Simulation summary

Formula	Symmetry	Case	Method	Remark	Result	measured
brucite (MgH$_2$O$_2$)	-	2D form, 3 layers thick	rev-vdW-DF2	-	electron effective mass 0.84 m₀	-
CuZnAl$_4$	I422	(100) surface, 12.4 Å thick film	DFT (PBEsol)	doubtful: it includes the strain energy of another functional's geometry	surface energy γ 1.21 J/m2	-
zinc-blende MgSe	F-43m	-	DFT (PBEsol)	-	average volume per atom 26.1 Å³ per atom	-
ordered Mg$_{0.5}$Zn$_{0.5}$Se	R$\bar{3}$m	(10$\bar{1}$0) surface, 6.6 Å thick film	r2SCAN meta-GGA	-	ionization energy 5.04 eV	-
Cd$_2$HgSeTe$_2$	P3m1	-	HSEsol	-	calculated min. direct gap 0.583 eV	-
Mg$_2$CdHg$_2$S$_5$	I$\bar{4}$m2	-	PBE+D3	-	heat of formation -0.91 eV atom⁻¹	-
NiAs-type ZrTe	P6$_3$/mmc	(11$\bar{2}$0) surface, 5.6 Å thick film	DFT (PBEsol)	-	work function φ 3.81 eV	-
SrZrO3	Pnma	(001) surface, 8.6 Å film	HSE06@PBE	-	ionization energy 6.96 eV	-
CrMoB4	Immm	-	rSCAN	doubtful: it includes the strain energy of another functional's geometry	heat of formation -0.32 eV atom⁻¹	-
HgZnF4	-	(100) film, about 10 Å thick ({110} on the underlying tetragonal axes), with Cl for the outermost F	DFT-LDA	-	ionization energy 7.04 eV	-
SrB6	Pm-3m	(311) surface, 3.8 Å film	r2SCAN meta-GGA	-	work function φ 3.66 eV	SrB6 (Pm-3m): work function = 2.67 eV (Richardson constant 0.14 A/cm2K2)
ordered Si$_{0.5}$Ge$_{0.25}$Sn$_{0.25}$	P$\bar{4}$m2	neutral Li interstitial (Li$_{i}$), 32-atom cell, μ$_i$ = μ$_i$(pure element)	r2SCAN meta-GGA	doubtful: it includes the strain energy of another functional's geometry	defect formation energy 0.27 eV	-
ordered CoSi$_{0.25}$Ge$_{0.75}$	R3	+1% biaxial strain in the (0001) plane ({111} of the parent cubic lattice)	DFT (PBE)	-	lattice parameter a 6.568 Å; cell length c 7.845 Å	-
wurtzite SnC	-	-	DFT (PBEsol)	-	lattice parameter a 3.549 Å; cell length c 5.810 Å; ρ 6.851 g/cm³; nearest-neighbor distance averaged over all atoms 2.173 Å; smallest separation between two non-hydrogen atoms 2.173 Å	-
HfO2	P42/nmc	neutral Hf vacancy, 24-atom cell, Hf-rich	r2SCAN meta-GGA	-	defect formation energy 17.11 eV	-
InGaO$_3$ II	-	(10$\bar{1}$0) surface, 5.8 Å thick film	DFT (PBEsol)	-	surface energy γ 0.90 J/m2	-
CaZnF$_4$	P4/mmm	-	r2SCAN meta-GGA	-	ρ 4.250 g/cm³; nearest-neighbor distance averaged over all atoms 2.227 Å; mean bond length at the Ca site for 8-fold coordination 2.307 Å; mean bond length at the Zn site for 8-fold coordination 2.211 Å	-
Cs$_3$RbWSeO$_6$	P3	-	DFT-LDA	-	heat of formation -1.87 eV atom⁻¹	-
ordered Ga$_{0.5}$Al$_{0.5}$Sb	P3m1	(11$\bar{2}$0) surface, 11.0 Å thick film	DFT (PBE)	-	electron affinity (EA) 3.87 eV	-
PbNbO$_3$	Pm$\bar{3}$m	Al substituting for Pb (AlPb), 1 in every 8 substituted	DFT (PBEsol)	-	DOS near E$_F$ (about ±0.4 eV) 0.350 states/eV per atom	-
rhombohedral Sb	-	-	DFT (PBE)	doubtful	DOS near E$_F$ (about ±0.2 eV) 0.066 states/eV per atom	-
Ag$_2$S	Cmcm	I substituting for S (IS), 1 in every 8 substituted	DFT (PBE)	-	lattice parameter a 4.489 Å; lattice parameter b 7.922 Å; cell length c 8.017 Å; average distance from the dopant site to its 5 nearest neighbors 2.999 Å; relative variation of the volume per atom 4.952 %	-
In$_2$Ga$_2$AlP$_5$	R3m	(11$\bar{2}$0) surface, 7.9 Å thick film	SevenNet-l3i5 (machine-learned potential)	-	surface energy γ 0.62 J/m2	-
HfTa$_2$Ge$_2$Si$_4$	-	film with its surfaces parallel to the (001) planes, thickness: approx. 13 Å, indexing: ordered cell, substitution: Ga for outermost Si	DFT (PBEsol)	-	work function φ 4.16 eV	-
ordered Zn$_{0.5}$Cd$_{0.5}$Se	P$\bar{4}$m2	-	MACE-MPA-0+D3(BJ) (machine-learned potential)	-	VRH shear modulus G 13.10 GPa; VRH Young's modulus 33.39 GPa	-
Co$_2$ZrSi$_2$	I4/mmm	-	r2SCAN meta-GGA	-	DOS near E$_F$ (about ±0.2 eV) 0.431 states/eV per atom	-
HfTi$_2$N$_3$	P$\bar{3}$m1	neutral vacant Ti site (VTi), 24-atom cell, μ$_i$ = μ$_i$(pure element)	DFT (PBEsol)	-	defect formation energy 3.70 eV	-
RuTeSe	Pmn21	-	r2SCAN meta-GGA	-	calculated largest E$_g$ near the Fermi energy 0.704 eV; calculated E$_{LUMO}$ − E$_{HOMO}$ 0.704 eV	-
Mn$_2$SnMoO$_7$	Cm	-	DFT (PBE)	-	largest single-site spin moment (m$_{max}$) 4.642 Bohr magnetons	-
GeSiCSn	P3m1	B substituting for C (BC), 11.1% B doping	PBE+D3(BJ)	-	DOS near E$_F$ (about ±0.4 eV) 0.093 states/eV per atom	-
NaLi$_2$H$_3$	P$\bar{3}$m1	(10$\bar{1}$0) surface, 13.1 Å thick film	DFT (PBEsol)	-	surface energy γ 0.75 J/m2	-
2H-CuGaO$_2$	P6$_3$/mmc	(11$\bar{2}$0) surface, 5.9 Å thick film	DFT (PBEsol)	-	nearest-neighbor distance averaged over all atoms 1.848 Å; geometric slab thickness excluding atomic radii 4.617 Å; minimum nearest-neighbour distance 1.827 Å	-